First-principles data

Si0.5Ge0.5(100)-(2×1), with one H on each dimer atom, gain peak (mostly the Ge-H stretch of GeH bonded to two Ge and Si) in the infrared difference spectrum (after less before, reacting groups only, field normal to the surface, 20 cm-1 line width) of the step Si-H* + Hf(NMe2)4 → Si-Hf(NMe2)3* + HNMe2, 1.2 nm² cell by r2SCAN+rVV10 (remark: one random arrangement of the alloy; the product may have lower forms) => harmonic vibrational frequency 2020 cm⁻¹
gaseous RuO2(OH)⁺, singlet, cation of: hydroxodioxoruthenium by ωB97M-V//ωB97X-D3(BJ) => electronic energy of the triplet state with respect to the singlet state 0.19 eV
one H substituting for O in amorphous In-Ga-Zn oxide (In:Ga:Zn = 1:1:4), 18 electron-trapping sites sampled, Fermi level at the CBM by HISS (remark: a learned potential made the glass; not checked against measurements) => percentage of sites favoring the +1 charge state energetically 100 %
amorphous InGaZnO$_{4}$ (a-InGaZnO$_{4}$), Zn atom (bonded to 5 O; 3.82 Å from the defect) at interstitial H (charge -1; as H on metal; nearest metals In at 1.9 Å, In at 1.9 Å, Ga at 2.8 Å, Ga at 2.8 Å and Zn at 3.2 Å) by r2SCAN meta-GGA (remark: not checked against measurements; a learned potential made the glass; usually not the lowest form at this charge; includes a lasting rearrangement of the glass; without the cell's charged background, about 0.2 eV higher per unit of positive charge; with the core hole its sign may differ) => initial-state ΔBE(Zn 1s) vs. the Zn mean in the defect-free film -0.54 eV, ΔE$_{B}$(Zn 1s, initial state) with respect to the same site in the defect-free cell -0.30 eV
clean m-HfO$_{2}$(-111), etch step *Hf + *OH + HCl(g) → *Hf-Cl + H2O(g) (HCl turning OH into H2O; once the site has reacted with 1 HCl), simulation cell with a 1.31 nm² cross-section parallel to the surface by transition-state theory on ωB97M-V//r2SCAN+rVV10 (remark: not checked against measurements; a barrierless path may exist; the products lie above the transition state) => log10 of the rate per vacant site in s⁻¹ for barrier crossing from the gas phase, 1 Torr and 600 °C 4.1, log10 k$_{ads}$→TS (s⁻¹) at 25 °C, adsorbed state as reactant 10.1, log10 k$_{ads}$→TS (s⁻¹) at 250 °C, adsorbed state as reactant 11.1, log10 k$_{ads}$→TS (s⁻¹) at 600 °C, adsorbed state as reactant 11.6
cubic SrTiO$_{3}$ (Pm-3m), Zn incorporated on the Ti sublattice (ZnTi) by HSE06 hybrid DFT (remark: a charge may not be stable; the host's gap is unsure) => (2+/+) defect level above the top of the valence band 0.24 eV, (2+/+) defect level below the bottom of the conduction band 3.09 eV
cyclo[CCCHCHCHCH] surface species on rhodium (111) by rev-vdW-DF2 => net Bader charge of the adsorbate -0.28 e, work function change upon adsorption at one adsorbate per 1.01 nm² -0.72 eV, harmonic ν$_{max}$ of the adsorbate 3094 cm⁻¹
Cl on O's site in amorphous In-Ga-Zn oxide (In:Ga:Zn = 1:1:2), mean over 3 sites with 1 In + 2 Zn around the defect's anion, Fermi level at the conduction band minimum, against ½Cl2 and ½O2 by HSE06 hybrid DFT (remark: a learned potential made the glass; not checked against measurements) => formation energy at charge +1 1.67 eV